Calculated properties

Co₂YSiAs (space group I4mm, No. 107) / PBEsol (remark: without LO-TO splitting) / top optical phonon 399 cm-1
rutile TaO2 (space group P42/mnm) / r2SCAN / lowest optical phonon at the zone centre (negative if imaginary) 92.27 cm⁻¹
Ge11C5 (space group P3m1) / GFN1-xTB (tight binding) / lowest optical phonon at the zone centre (negative if imaginary) -557.2 cm⁻¹
Ca3Al2Se6 (space group R3) / r2SCAN+rVV10 / energy of formation -1.55 eV/atom
CaBa₂C₃N₆ (space group C2/m, No. 12) / WC (remark: doubtful: it includes the strain energy of another functional's geometry) / energy of formation -1.00 eV/atom
intermetallic BaCdPt₂Ga (space group I4̄m2, No. 119) / HSE06 / bulk modulus 80 GPa
IBr₃ (space group P1̄, No. 2), at 2 GPa / rVV10 / lowest optical phonon at the zone centre (negative if imaginary) 43.21 cm⁻¹
calcium lanthanum aluminum oxide CaLa₂AlO (space group P4/mmm, No. 123) / HSE06 (remark: without LO-TO splitting) / top optical phonon 327 cm-1
intermetallic TaAl₂ (space group Cmmm, No. 65) / LDA / density of states within about 0.2 eV of the Fermi level 0.449 states/eV per atom
potassium aluminum silicide KAlSi (space group P6̄m2, No. 187) / PBEsol / elastic constant C33 42.98 GPa / elastic constant C44 11.68 GPa / Poisson's ratio (Hill average) 0.224 / longitudinal speed of sound in a polycrystal 5.918 km/s / transverse speed of sound in a polycrystal 3.530 km/s / elastic Debye temperature 383.5 K
barium cadmium selenide BaCdSe₂ (space group P6₃/mmc, No. 194) / MACE-MPA-0 (machine-learned potential) / energy of formation -1.19 eV/atom
Sr4Mg4SiGe3 (space group Pm) / LDA / volume 24.1 Å³/atom
B4AlSb3As2 (space group Imm2), +1.5% uniaxial strain along [001] / HSE06 / density of states within about 0.2 eV of the Fermi level 0.030 states/eV per atom / energy relative to the unstrained cell 1.736 meV/atom / uniaxial stress, positive in tension 2.194 GPa
Ba2Ca2InGa3Al4 (space group I4mm) / HSE06 / volume 26.4 Å³/atom
Ti3Pt3GeSi2 (space group Imm2) / WC (remark: doubtful: it includes the strain energy of another functional's geometry) / energy of formation -0.94 eV/atom
Hf2SnSiO8 (space group Cmm2) / LDA / calculated smallest direct gap 2.943 eV